Computed values

* non-crystalline InGaZnO4 formed by cooling at 270 kelvin per picosecond, Ga atom (bonded to 4 O; 3.49 Å from the defect) at an O vacancy (charge +2; the missing O was bonded to 2 In and 2 Zn; nearest metals In at 2.4 Å, Zn at 2.4 Å, In at 2.4 Å, Zn at 2.5 Å and Zn at 3.2 Å): r2SCAN (remark: such values missed their lab check; a learned potential made the glass) quadrupole coupling C_Q of ⁷¹Ga 21.7 MHz, field-gradient asymmetry η 0.65